Calculated properties

Si5Sn (P3m1) was studied in DFT (r2SCAN), where its volume equals 22.4 Å³/atom.